First-principles data

Q: What does r2SCAN meta-GGA give for orthorhombic NiSmO3 (remark: 4f moments left out)?
A: The magnetic moment per atom is 0.20 μB per atom.